GeO2 (C2/m, #12)
functional: DFT-r2SCAN
shear elastic modulus: 49 GPa
Young's modulus: 130 GPa
expt.: GeO2 (amorphous, vitreous): Young's modulus = 45 GPa (77 K); GeO2 (rutile, P42/mnm): shear modulus = 150.9 GPa (293 K, Hill average of single-crystal elastic constants, ultrasonic pulse)

MnRhGa2 (P4/mmm)
functional: DFT-r2SCAN
shear elastic modulus: 59 GPa
Young's modulus: 153 GPa

WMo2N6 (Cmcm, #63)
functional: DFT-r2SCAN
shear elastic modulus: 224 GPa
Young's modulus: 557 GPa

Ti3Ru4Sb2 (R3m, #160)
functional: DFT-r2SCAN
shear elastic modulus: 97 GPa
Young's modulus: 251 GPa

Ti2VO5 (Cc)
functional: r2SCAN+U
shear elastic modulus: 84 GPa
Young's modulus: 218 GPa

NaMgAlIrO6 (C2)
functional: r2SCAN+rVV10
shear elastic modulus: 41 GPa

W2MnB4 (Immm, #71)
functional: DFT-PBEsol
shear elastic modulus: 173 GPa
Young's modulus: 440 GPa

ordered AlGe0.75Si0.25Se (P3m1, #156)
functional: r2SCAN+rVV10
shear elastic modulus: 23 GPa
Young's modulus: 58 GPa

Fe3Ni13 (P-6m2, #187)
functional: DFT-r2SCAN
shear elastic modulus: 102 GPa
Young's modulus: 263 GPa

Fe3Co4Al (R-3m)
functional: DFT-r2SCAN
shear elastic modulus: 122 GPa
Young's modulus: 306 GPa

ScTi4Co3Pd12 (R3m, #160)
functional: DFT-r2SCAN
shear elastic modulus: 82 GPa
Young's modulus: 215 GPa

Y2ZnS4 (Pnma, #62)
functional: DFT-r2SCAN
shear elastic modulus: 29 GPa
Young's modulus: 78 GPa

W3CrPt8 (Fmmm, #69)
functional: DFT-r2SCAN
shear elastic modulus: 135 GPa
Young's modulus: 351 GPa

CsZn4Fe5S12 (P1)
functional: DFT-r2SCAN
shear elastic modulus: 21 GPa
Young's modulus: 54 GPa

LiCa6Ni3O12 (R-3, #148)
functional: DFT-r2SCAN
shear elastic modulus: 73 GPa
Young's modulus: 184 GPa

YOsO4 (P2/c, #13)
functional: DFT-r2SCAN
shear elastic modulus: 57 GPa
Young's modulus: 152 GPa

ordered Zr0.5Ti0.5As (P6_3mc, #186)
functional: DFT-r2SCAN
shear elastic modulus: 75 GPa
Young's modulus: 188 GPa

SmRu2Si2 (I4/mmm, #139), nonmagnetic calculation
functional: DFT-r2SCAN
shear elastic modulus: 88 GPa
Young's modulus: 221 GPa

BaAl2S4 (I422)
functional: DFT-r2SCAN
shear elastic modulus: 21 GPa
Young's modulus: 54 GPa

CoSn2 (I4/mcm)
functional: DFT-r2SCAN
shear elastic modulus: 67 GPa
Young's modulus: 165 GPa

WBe2C2 (P6_3/mmc, #194)
functional: DFT-r2SCAN
shear elastic modulus: 264 GPa
Young's modulus: 609 GPa

TiCrSn4 (F222)
functional: DFT-r2SCAN
shear elastic modulus: 34 GPa
Young's modulus: 87 GPa

Cr23C6-type Ni23B6
functional: DFT-PBEsol
shear elastic modulus: 97 GPa
Young's modulus: 258 GPa

Mg2CdBi2 (P-3m1)
functional: r2SCAN+rVV10
shear elastic modulus: 6 GPa
Young's modulus: 16 GPa